Simulation summary

At the DFT (r2SCAN) level, AlLaLi2O4 [I-42m] (+0.8% equibiaxial strain in (110)) shows an a-axis length of 5.198 Å, a c of 6.713 Å, a ρ of 4.464 g/cm^3, a mean nearest-neighbour distance of 1.909 Å, a distance from lanthanum to the closest atom in its first coordination shell of 2.421 Å and a maximum distance from La to its first-shell neighbors of 2.792 Å.

At the r2SCAN+rVV10 level, SrLiNaSe2 [P3m1] shows a volume of 25.4 Å³ per atom.

According to ωB97X, MgNaBN2 [I-4m2] has a computed lowest direct band-gap energy E_dir of 8.545 eV.

According to rVV10, LuHAt2 [P63/mmc] (remark: without LO-TO splitting) has a highest-frequency Γ mode without LO–TO splitting of 843 cm^-1.

At the DFT (PBEsol) level, CdAuKS2 [P2/c] (remark: without LO-TO splitting) shows a highest-frequency Γ mode without LO–TO splitting of 341 cm^-1.

According to PET-OMat-S (machine-learned potential), Cu3BiTe4 [I4/mmm] (remark: without LO-TO splitting) has a highest-frequency Γ mode without LO–TO splitting of 194 cm^-1.

At the hybrid DFT (HSE06) level, ZnCd2PbSe4 [Pm] (+1.2% equibiaxial strain in (001)) shows an a-axis length of 7.533 Å, a b-axis length of 4.315 Å, a c of 7.286 Å, a ρ of 5.731 g/cm^3, a mean nearest-neighbour distance of 2.602 Å and a distance from zinc to the closest atom in its first coordination shell of 2.446 Å.

At the DFT (r2SCAN) level, MgNa2GeTe4 [I-4] (remark: doubtful: it relaxed to a cell whose proportions differ from the given one's by over 8%) shows a static dielectric constant κ of 9.1.

According to hybrid DFT (HSE06), SnInAg4 [Amm2] has a computed electronic band gap of 0.00 eV.

According to DFT (PBEsol), Ti3GeN4O2 [P1] (remark: doubtful) has a mh* (harmonic average over directions) of 1.835 mₑ.

According to DFT (PBEsol), CuHg2GaTeS3 [P1] has a lowest ω_opt(Γ) (< 0 if imaginary) of 30.68 cm^-1.

At the DFT (PBEsol) level, PbNiO3 [R3c] (remark: doubtful: the cells may be in different spin or electronic states, so their differences needn't come from the stated change) shows a ΔHf of -0.88 eV/atom.

According to SevenNet-l3i5 (machine-learned potential), SnGeSi [Imm2] (remark: without LO-TO splitting) has a highest-frequency Γ mode without LO–TO splitting of 437 cm^-1.

At the DFT (PBEsol) level, AlNiRuTi [F-43m] (keeping the TiFeNiAl lattice) shows a lowest ω_opt(Γ) (< 0 if imaginary) of 230.5 cm^-1.

According to DFT (r2SCAN), AlInN2 [P3m1] (under 6 GPa) (remark: doubtful: two programs disagree under PBEsol) has a κL along the c axis at room temperature of 84.37 W/m-K.

According to SOGGA11, PtSr3O4 [I4/mmm] has a mh* (harmonic average over directions) of 2.279 mₑ, an elastic stiffness coefficient c11 of 209.0 GPa, an elastic stiffness coefficient c12 of 100.5 GPa, an elastic stiffness coefficient c13 of 8.48 GPa and an elastic stiffness coefficient c33 of 110.6 GPa.

At the DFT (r2SCAN) level, HfLu2MgO6 [R3] shows a ΔHf of -3.62 eV/atom.

According to SevenNet-0+D3(BJ) (machine-learned potential), Al2InSc2N5 [R3m] has a bulk modulus of 224 GPa.

According to PBEsol+DMFT, ZnNi3 [Pm-3m] has a largest screened d-shell local moment in the paramagnetic phase of 0.233 μ_B, a largest instantaneous d-shell magnetic moment of 0.991 μ_B and a mass enhancement m*/m of 1.985.

According to DFT (PBEsol), Pd4Ni [I4/mmm] (+2% uniaxial strain along [110]) has a mean transverse normal strain of -0.777 %.

According to DFT (LDA), NbRb2SeCl5 [I4mm] has a mh* (harmonic average over directions) of 1.359 mₑ.

At the DFT (r2SCAN) level, Y3Ga2N5 [R3m] shows a volume of 15.5 Å³ per atom.

According to rVV10, CSe2 [Cmce] (at 3 GPa) (remark: without LO-TO splitting) has a highest-frequency Γ mode without LO–TO splitting of 1229 cm^-1.

According to hybrid DFT (HSE06), InAuNi [Imma] has a DOS within ~0.2 eV of EF of 0.326 states/eV per atom.

According to DFT (PBEsol), YLaLiC3O9F [P3m1] has a bulk modulus of 103 GPa.

According to DFT (LDA), PbSrSO6 [P312] (remark: doubtful) has a mh* (harmonic average over directions) of 3.959 mₑ.

According to GAM, In3Al2P2Bi3 [R3m] has a computed electronic band gap of 0.00 eV.

At the DFT (PBEsol) level, CoSi2Al6 [P-62m] shows a lowest ω_opt(Γ) (< 0 if imaginary) of 152.6 cm^-1, a phonon contribution to the basal-plane electrical resistivity at room temperature of 17.95 μΩ cm, an e-ph resistivity at room temperature (I ∥ c) of 6.536 μΩ cm, an EPC constant λ of 0.272 and an electronic mean free path at room temperature of 16.15 nm.

At the hybrid DFT (HSE06) level, PbCd2S2Te [I-4m2] (keeping the Cd2HgS2Te lattice) shows a mean nearest-neighbour distance of 2.580 Å and a mean bond length between the Pb site and its 4 nearest neighbours of 2.747 Å.

According to DFT (LDA), PbSrO2 [Pmc2_1] (remark: doubtful) has a mh* (harmonic average over directions) of 0.381 mₑ.

At the DFT (r2SCAN) level, Ga5FeHf [P4/mmm] (remark: doubtful) shows a lowest ω_opt(Γ) (< 0 if imaginary) of 99.17 cm^-1.

According to DFT (PBEsol), AuFe4Hf [F-43m] has an elastic stiffness coefficient c44 of 118.9 GPa, a highest spin moment of any atom of 1.960 μ_B, a Poisson's ratio (Voigt–Reuss–Hill average) of 0.278, an aggregate compressional wave velocity VP of 5.079 km s⁻¹, a vt (polycrystal) of 2.818 km s⁻¹ and a θD from elastic constants of 396.3 K.